At the DFT-r2SCAN level, CuGaSeTe (Cc) shows a formation enthalpy of -0.45 eV per atom.

According to DFT-PBEsol, tetragonal Pd3PtSi2 (I-42d, No. 122) has a formation enthalpy of -0.70 eV per atom.

At the DFT-HSE06 level, cubic BaRaZrSnO6 (F-43m, No. 216) shows a formation enthalpy of -2.81 eV per atom.

At the PET-OMat-S (machine-learned potential) level, cubic Rh6SnSb (Fm-3m, No. 225) shows a formation enthalpy of -0.24 eV per atom.